B on the Si site (B_Si) in 4H-carborundum (4H phase, 1×10²⁰ cm⁻³ defects on Si h sites, charge state -1, without free-carrier scattering) was studied in r2SCAN + T-matrix and Boltzmann transport (remark: this method missed its lab check on dopants that give free carriers; the defect's scattering is probably a little low), where its average phonon-defect scattering rate at 2 THz equals 0.034 ns⁻¹, its average phonon-defect scattering rate at 3 THz equals 0.16 ns⁻¹, its average phonon-defect scattering rate at 4 THz equals 0.49 ns⁻¹, its average phonon-defect scattering rate at 6 THz equals 2.4 ns⁻¹, its average phonon-defect scattering rate at 8 THz equals 11 ns⁻¹ and its average phonon-defect scattering rate at 12 THz equals 75 ns⁻¹.